r2SCAN+rVV10 gives SrPo (Fm-3m) (at 300 K) a lattice contribution to the thermal conductivity of 7.3 W/m·K, a κ_lat without phonon-isotope scattering of 7.3 W/m·K, a phonon thermal conductivity for a grain size of 100 nm of 4.7 W/m·K, a lattice contribution to the thermal diffusivity of 7.0 mm²/s, a heat capacity at constant volume (Cv) of 1.03 MJ/(m³ K) and a heat-capacity-weighted anharmonic phonon linewidth as a percentage of frequency of 1.1.